Simulation summary

Compound & Space group & System & Theory & Remark & Workfunction [eV] \\
\hline
intermetallic CrRh(110) surface & P4/mmm & 11.1 Å film & r²SCAN & - & 4.49 \\
lanthanum iridium germanide (LaIrGe$_2$) & - & (001) thin film, about 9 Å thick, with Pt for the outermost Ir & HSE & - & 3.98 \\
TaTi2C3 & P-3m1 & (11-20) surface, 9.2 Å film & r²SCAN & - & 3.92 \\
zirconium boride (ZrB$_{12}$) & Fm$\bar{3}$m & (001) face, 7.4 Å film & DFT-LDA & - & 5.64 \\
magnesium silver fluoride (MgAgF$_4$) & P2$_1$/c & (001) face, 10.8 Å film & r2SCAN+SOC & - & 7.14 \\
intermetallic TaRu$_2$(001) surface & I4$_1$/amd & 12.0 Å film & BEEF-vdW & - & 5.02 \\
intermetallic IrRh$_4$ & - & (110) thin film, about 8 Å thick ({210} on the underlying cubic axes), with Pt for the outermost Rh & HSE12s & - & 5.20 \\
intermetallic RuCuAl$_2$(110) surface & Fm$\bar{3}$m & 6.3 Å film & HSE & - & 4.79 \\
intermetallic Fe$_3$Ir$_8$ & - & (100) thin film, about 8 Å thick ({510} on the underlying cubic axes), with Pt for the outermost Ir & GGA-PBEsol & - & 5.20 \\
vanadium hafnium niobium carbide (VHfNbC$_3$) & P3m1 & (11$\bar{2}$0) face, 4.7 Å film & r2SCAN+rVV10+SOC & - & 3.94 \\
zirconium platinum germanide (Zr$_2$PtGe) & - & (010) thin film, about 8 Å thick (on the ordered crystal's own axes), with Au for the outermost Pt & HISS & - & 3.83 \\
intermetallic Ru$_3$Ni(11$\bar{2}$0) surface & P$\bar{6}$m2 & 8.0 Å film & HISS & - & 4.36 \\
Hf3 In2 Pd1 Pt2 Zn1 & - & (010) thin film, about 13 Å thick ({10-10} on the underlying hexagonal axes) & r²SCAN & - & 4.31 \\
intermetallic Sc$_2$Fe$_3$Cu(10$\bar{1}$0) surface & P6$_3$/mmc & 12.5 Å film & GGA-PBEsol & - & 3.44 \\
ScZrRuCo & P4mm & (110) surface, 9.0 Å film & mBEEF & doubtful & 4.17 \\
intermetallic Pu$_2$Pd$_2$In(100) surface & P4/mbm & 7.4 Å film & DFT-LDA & not the ground state & 3.35 \\
intermetallic TiTaWAl & - & (110) thin film, about 12 Å thick, with Cu for the outermost Al & HSE & - & 4.65 \\
VGe2 & P6222 & (11-20) surface, 8.7 Å film & r2SCAN+D3(BJ)-ATM & - & 4.32 \\
manganese gallium silicide (Mn$_2$Ga$_2$Si) & - & (0001) thin film, about 10 Å thick (on the ordered crystal's own axes), with Al for the outermost Ga & vdW-DF-cx & - & 4.15 \\
neodymium telluride (NdTe) & - & (001) thin film, about 10 Å thick, with Mn for the outermost Nd & HSE & - & 3.98 \\
As1 In3 Sb2(100) surface & C2/m & 9.1 Å film & r2SCAN+D4 & - & 4.37 \\
intermetallic ScPdCuSn(110) surface & F$\bar{4}$3m & 4.5 Å film & BLYP & - & 3.18 \\
intermetallic CrPd$_4$(001) surface & I4/m & 3.9 Å film & HSE & not the ground state & 4.67 \\
NbVSi & Pnma & (001) surface, 11.8 Å film & N12 & - & 3.93 \\
tantalum chromium aluminum carbide (TaCrAlC) & P$\bar{6}$m2 & (11$\bar{2}$0) face, 4.5 Å film & GGA-PBEsol & - & 3.97 \\
intermetallic Y$_3$CoAl$_3$Sn$_2$(10$\bar{1}$0) surface & P$\bar{6}$2m & 18.6 Å film & DFT-LDA & - & 3.76 \\
chromium nitride (Cr$_3$N) & P6$_3$22 & (11$\bar{2}$0) face, 11.5 Å film & GGA-PBEsol & - & 3.74 \\
LaRhGe2 & Cmcm & (001) surface, 4.3 Å film & GGA-PBEsol & - & 4.05 \\
tetragonal GeP(110) surface & - & 10.0 Å film & DFT-LDA & - & 4.52 \\
SrNiSi3 & I4mm & (100) surface, 10.4 Å film & HSE & - & 3.73 \\
TaW2Mo & Immm & (010) surface, 8.9 Å film & r2SCAN+SOC & - & 4.68 \\
strontium gold phosphide (SrAuP) & - & (100) thin film, about 8 Å thick (on the ordered crystal's own axes), with Ag for the outermost Au & HSE & - & 3.09 \\